Calculated properties

With ωB97X-D3(BJ), we obtain for vapor-phase SiHCl insertion into a bond of NbCl5 producing Nb(SiHCl2)Cl4 a Nb-Cl distance (reacting bond in the first reactant) of 2.30 Å, a Nb-Cl Mayer bond order (reacting bond in the first reactant) of 1.13 and a Hirshfeld charge on the Nb in the first reactant of 0.74 e.

Calculations on a cluster of 6 cobalt atoms on a bare (10-10)-oriented wurtzite ZnO substrate (most stable flat-lying geometry) with r²SCAN+rVV10 (remark: the flat form isn't level) yield a shortest Co-Co distance within the cluster of 2.25 Å, a shortest distance to a surface O atom of 1.85 Å, a net Bader charge on the cluster of 1.18 e, a net Hirshfeld spin moment on the cluster of 12.9 μB and an adhesion energy against the free cluster frozen in this shape (positive if bound) of 8.02 eV.

With r²SCAN+rVV10 on rescaled r²SCAN geometries, we obtain for O at a vacancy trap on the Al sublattice of V2AlC (vanadium aluminum carbide) in P6_3/mmc, #194 (relative to the vacancy-free host, O adjacent to 2 Al and 2 V, H2O as O source and H2 as by-product, pure Al as reservoir for the removed Al) (remark: not checked against measurements) a solution energy (without zero-point energy) of 1.76 eV and a solution energy (with zero-point energy from r2SCAN) of 1.54 eV.

Calculations on the reaction SiI3OH* → SiI3* + OH* on Mo/Si-terminated tetragonal MoSi2(110) with r²SCAN+rVV10//rev-vdW-DF2 (remark: the same calculation in rev-vdW-DF2 missed its lab check) yield an activation barrier from the adsorbed reactant of 1.37 eV and an energy of the transition state relative to the gas-phase reactant of -1.53 eV.

Calculations on the etch step (*N)2(*NH)Hf(NH2) + HF(g) + H2O(g) → (*N)2(*NH)HfF + H2O(g) + NH3(g) (HF replacing NH2, with H2O as the proton's relay; Hf in place of the reacting Si atom; the site also has a dative bond to *NH) on β-Si3N4(0001) with NH2 and NH coverages of 6.0 and 6.0 nm⁻² (1.50 nm² surface cell) with rev-vdW-DF2//r²SCAN+rVV10 (remark: not checked against measurements; a proton is already shared or passed in the adsorbed state) yield a co-adsorption energy of both molecules before reaction (negative if bound) of -1.68 eV.

With r²SCAN+rVV10, we obtain for the reaction W-O + HCl → W-Cl + H-O of one molecule with one W-O bond in a-WO3 (one 1.93 Å bond taken as typical, in a 109° W–O–W linkage with 6 O on the attacked W and 2 W on the leaving-group O, on reaching the transition state) (remark: a learned potential made the glass; its cells are open ones, with large voids; the attacked bond doesn't fully break) a Bader charge of the attacked W of 3.05 e, a Bader charge of the leaving O of -1.18 e, a Bader charge of the molecule's Cl of -0.53 e and a Bader charge of the transferred H of 0.60 e.

Calculations on Ti-doped monoclinic ZrO2 (P21/c) with 12.5% of cation sites substituted (epitaxially strained to the (001) plane of the polar phase at 0% biaxial strain, in its own lowest-energy orientation, single Zr28Ti4O64 SQS) with HSE06 on r²SCAN+rVV10 geometries (remark: not checked against measurements) yield a highest filled level relative to the polar Pca21 film's (aligned at the anions) of -0.07 eV and a lowest empty level relative to the polar Pca21 film's (aligned at the anions) of 0.02 eV.

With DD-PBE0 on HSE06 geometries, we obtain for Tc on the Ti site in rutile (titania) (charge -1, spin 1, about D2h symmetry, nucleus: Ti with 6 O at 1.93 to 1.99 Å, 3.58 Å from the atom with the most spin, mean of 4 alike) (remark: not checked against measurements) a quadrupole coupling eQVzz/h of ⁴⁷Ti of -19.8 MHz.

With one-shot HSE06 on r²SCAN+rVV10 orbitals and geometries, we obtain for a free-standing (112) slab of tetragonal (P42/nmc) HfO2 with 8 cation layers (Miller indices based on a 3.6 × 3.6 × 5.2 Å unit cell, each surface carrying 1 extra O in peroxide form per 36 Å² cell) (remark: not checked against measurements; the k-mesh can miss a band edge) an electron affinity (from the bulk band edge, mean of both faces) of 1.96 eV.

With r2SCAN, we obtain for a complex of C at a substitutional site and In at a substitutional site in germanium-I (at the measured lattice, charge -1, C3v symmetry, local vibrational mode: the 2nd highest of 2, mainly a stretch of In-C) an isotope shift of the harmonic wavenumber (¹³C in place of ¹²C at the defect's C) of -19.2 cm-1.

Calculations on the elementary step SiH3N(CH3)2* → N(CH3)2* + SiH3* over the Co/Si termination of CoSi(100) after deposition of 20.5 Co atoms per nm² (surface cell area 1.17 nm²) with r²SCAN+rVV10//rev-vdW-DF2 (remark: the same calculation in rev-vdW-DF2 missed its lab check on clean surfaces' barriers; the energy of spin polarization is rev-vdW-DF2's; only an estimate, as no saddle converged; the slab's lower magnetic state isn't used; a reactant or product has no intact minimum) yield an energy of the transition state relative to the gas-phase reactant of -2.42 eV.

Calculations on an O atom (bonded to 3 Ga; 2.63 Å from the defect) at an O vacancy (charge +2; the missing O was bonded to 3 Ga; nearest metals Ga at 2.1 Å, Ga at 2.1 Å, Ga at 2.2 Å, Ga at 3.1 Å and Ga at 3.1 Å) in amorphous Ga2O3 with r2SCAN (remark: not checked against measurements; a learned potential made the glass; without the cell's charged background, about 0.2 eV higher per unit of positive charge; with the core hole its sign may differ) yield an initial-state O 1s binding-energy shift (relative to its element's mean in the defect-free film) of 0.62 eV and an initial-state O 1s binding-energy shift (relative to the same atom without the defect) of 0.68 eV.

With rev-vdW-DF2//r²SCAN+rVV10, we obtain for the reaction H2S(g) → S(surface) + H2(g) on initially bare Al(100), after adsorbing 3.1 S per nm² (1.27 nm² cell) (remark: r2SCAN+rVV10 missed its lab check; a rebuilt layer, which a real surface needn't reach) a mean reaction energy (from zero up to this coverage) of -1.86 eV.

With HSE06, we obtain for Ti on the B site in cubic boron arsenide in F-43m, #216 (ground-state structure at each charge state q) (remark: not checked against measurements) a lowest principal value of the elastic dipole (positive if it expands the crystal) (charge +1, Fermi level at the valence band top) of -1.5 eV, a middle principal value of the elastic dipole (positive if it expands the crystal) (charge +1, Fermi level at the valence band top) of 20.1 eV and a highest principal value of the elastic dipole (positive if it expands the crystal) (charge +1, Fermi level at the valence band top) of 20.1 eV.

With r²SCAN+rVV10, we obtain for one H2 molecule in a-In2O3 (at one cell's bottleneck, in a ring of 4 In and 4 O atoms, centred 1.74 Å from the nearest atom of the undisturbed glass, closest contact H to O 1.67 Å) (remark: not checked against measurements; a learned potential made the glass; bonds of the glass change; for the intact gas, which may also react with the glass) a barrier to permeation (highest point of the easiest path through the glass, relative to the free gas) of 2.04 eV, a barrier to diffusion (highest point of the easiest path through the glass, relative to the lowest site) of 2.13 eV and a zero-point correction to the barrier to permeation of 0.16 eV.

With PBEsol on HSE06 geometries, we obtain for a complex of Cd on the Ga site and Mn on the Ga site in hexagonal gallium(III) nitride (charge 0, spin 3/2, about Cs symmetry, nucleus: Ga with 4 N at 1.94 to 1.95 Å, 3.22 Å from the atom with the most spin, mean of 2 alike) a quadrupole coupling eQVzz/h of ⁶⁹Ga of 4.19 MHz and a net spin on the atom (in its Voronoi cell) of 0.017 electrons.

With r²SCAN+rVV10, we obtain for the band of the bend of GeH bonded to Ge and two Si (2 modes per cell) at the reacting site before the step O-H* + MoO2Cl2 → O-MoO2Cl* + HCl on Si0.5Ge0.5(100), with OH on each dimer's Si and H on its Ge, on alternate sides of the row (1.2 nm² cell) (remark: one random arrangement of the alloy) a harmonic wavenumber of the band's lowest mode of 546 cm-1 and a harmonic wavenumber of the band's highest mode of 568 cm-1.

Calculations on the reaction Si-O + H2 → Si-H + H-O of one molecule with one Si-O bond in a-MgSiO3 (one 1.56 Å bond selected for a low-lying TS, attacked Si [4 O], leaving O [1 Si, 1 Mg], angle 144° to the bond, product) with r²SCAN+rVV10 (remark: a learned potential made the glass; the attacked bond doesn't fully break) yield a Bader charge of the attacked Si of 3.17 e, a Bader charge of the leaving O of -1.46 e, a Bader charge of the molecule's attacking H of -0.70 e and a Bader charge of the transferred H of 0.63 e.

With rev-vdW-DF2//r²SCAN+rVV10, we obtain for the reaction GeH3SiH3(g) + H* → GeH3* + SiH4(g) (exchange with a surface group; the molecule's Ge atom gives one of its own H atoms to the leaving group, and takes the surface's) at a surface Si atom on H/Si(001)-(2×1) surface (2.36 nm² supercell) (remark: not checked against measurements) an activation barrier (from the adsorbed state) of 1.46 eV, a transition-state energy (relative to the separated reactants) of 1.08 eV, a reverse barrier (from the adsorbed products) of 1.56 eV and an overall barrier (largest rise from any state to a later one, desorption included) of 1.46 eV.

With r²SCAN+rVV10//rev-vdW-DF2, we obtain for MoO2Br2 adsorbed on Mo(321) with an Al precoverage of 5.4 nm⁻² (surface cell area 1.11 nm²) (remark: the same calculation in rev-vdW-DF2 missed its lab check on clean surfaces; it may split as it lands) an adsorption energy (negative if bound) of -5.85 eV.

With HSE06 on r²SCAN geometries, we obtain for an O atom (bonded to 1 In and 2 Ga; 2.84 Å from the defect) at interstitial H (charge -1; as H on metal; nearest metals In at 1.8 Å, In at 2.0 Å, In at 3.0 Å, In at 3.4 Å and Ga at 3.5 Å) in amorphous InGaO_x (In/Ga = 2/1) (remark: such values missed their lab check; a learned potential made the glass; usually not the lowest form at this charge; includes a lasting rearrangement of the glass) a quadrupole coupling C_Q of ¹⁷O of 5.12 MHz.

With optB88-vdW on rev-vdW-DF2 geometries, we obtain for an ordered monolayer of the silanetriol C6H7F9O3Si (O-H* + R-Si(OH)3 → O-Si(OH)2R* + H2O, R = 1H,1H,2H,2H-perfluorohexyl) on (0001)-oriented α-Al2O3 with a hydroxylated surface (15.3 bridging OH sites/nm²) (remark: this kind of calculation missed its lab check; the silanes aren't cross-linked) a packing density with the lowest energy per molecule (out of 2.56 and 3.41) of 3.41 molecules/nm².

Calculations on a Zn atom (bonded to 5 O; 3.09 Å from the defect) at an O vacancy holding one H (charge -1; as H on metal; the missing O was bonded to 1 In, 2 Ga and 1 Zn; nearest metals Zn at 1.6 Å, Ga at 2.0 Å, Ga at 2.1 Å, In at 2.5 Å and Ga at 2.9 Å) in amorphous InGaZnO_x (In/Ga/Zn molar ratio 2/3/1) with LAK on r²SCAN geometries (remark: such values missed their lab check; a learned potential made the glass; it may ionize in a larger cell; metals trap two of the electrons, and in HSE06 such forms are almost never as stable as charge +1) yield a quadrupole coupling C_Q of ⁶⁷Zn of 23.0 MHz.

With a mean-field microkinetic model on rev-vdW-DF2 (worse than guessing on published processes), we obtain for the thermal ALD cycle Ta(CH3O)5 → purge → SiH2I2 → purge for TaSi2 on the Si-terminated (10-12) surface of TaSi2 (doses: 10 Pa for 2 s then 100 Pa for 10 s, with 5 s purges) (remark: this model missed its lab check; growth from the precursor alone may be false; the model has no sink for the precursor's carbon, so any that stays limits growth; some by-products' volatility is assumed; saturation is unsure, as dense layers rebuild the surface; no growth of TaSi2, with solid SiC favoured; that may be false, as this functional puts deposition too far uphill) a net Si growth per cycle (100 °C) of 0.00 atoms/nm², a net Ta growth per cycle (100 °C) of 0.00 atoms/nm², a net Si growth per cycle (300 °C) of 0.00 atoms/nm² and a net Ta growth per cycle (300 °C) of 0.00 atoms/nm².